Computed values

A sheet of As (+3% uniaxial strain in its plane, at right angles to a shortest lattice vector) was studied in DFT-PBEsol, where its resulting in-plane strain in the transverse direction equals -1.230 %.

Within DFT-PBEsol, an ultrathin sheet of GaInSe2 (+0.8% uniaxial strain along a shortest lattice vector) is found to have a resulting in-plane strain in the transverse direction of -0.217 %.

A sheet of In2GaSe3 (+0.5% uniaxial strain along a shortest lattice vector) was studied in DFT-PBEsol, where its resulting in-plane strain in the transverse direction equals -0.142 %.

Within DFT (r2SCAN), an ultrathin sheet of MoWS4 (-1% uniaxial strain in its plane, at right angles to a shortest lattice vector) is found to have a resulting in-plane strain in the transverse direction of 0.246 %.

An ultrathin sheet of BiSbTe3 (-0.75% uniaxial strain in its plane, at right angles to a shortest lattice vector) was studied in DFT-PBEsol, where its resulting in-plane strain in the transverse direction equals 0.197 %.

Within DFT (r2SCAN), a sheet of Ga4SeS3 (-0.8% uniaxial strain in its plane, at right angles to a shortest lattice vector) is found to have a resulting in-plane strain in the transverse direction of 0.197 %.

An ultrathin sheet of SnHfSe2Te2 (+4% uniaxial strain in its plane, at right angles to a shortest lattice vector) was studied in DFT-PBE, where its resulting in-plane strain in the transverse direction equals -0.552 %.

An ultrathin sheet of SnZrSe4 (-1.2% uniaxial strain in its plane, at right angles to a shortest lattice vector) was studied in DFT-PBE, where its resulting in-plane strain in the transverse direction equals 0.493 %.

Within DFT-PBEsol, an ultrathin sheet of Sn3PbO4 (+1.2% uniaxial strain along a shortest lattice vector) is found to have a resulting in-plane strain in the transverse direction of -1.012 %.

Within DFT-PBEsol, a sheet of NbWS4 (+1% uniaxial strain in its plane, at right angles to a shortest lattice vector) is found to have a resulting in-plane strain in the transverse direction of -0.255 %.

Within DFT-PBEsol, an ultrathin sheet of TiPBr (+3% uniaxial strain in its plane, at right angles to a shortest lattice vector) is found to have a resulting in-plane strain in the transverse direction of -0.352 %.

A sheet of WS2 (-1.5% uniaxial strain in its plane, at right angles to a shortest lattice vector) was studied in DFT-PBE, where its resulting in-plane strain in the transverse direction equals 0.252 %.

Within DFT (r2SCAN), an ultrathin sheet of TiBr2 (-1.2% uniaxial strain along a shortest lattice vector) is found to have a resulting in-plane strain in the transverse direction of 0.228 %.

An ultrathin sheet of Sn3Se4S2 (+1% uniaxial strain in its plane, at right angles to a shortest lattice vector) was studied in DFT (r2SCAN), where its resulting in-plane strain in the transverse direction equals -0.253 %.

Within DFT-PBE, a sheet of CdHgBr4 (+0.8% uniaxial strain in its plane, at right angles to a shortest lattice vector) is found to have a resulting in-plane strain in the transverse direction of -0.367 %.

An ultrathin sheet of Sn2Zr2SSe7 (+2.4% uniaxial strain in its plane, at right angles to a shortest lattice vector) was studied in DFT-PBEsol, where its resulting in-plane strain in the transverse direction equals -0.764 %.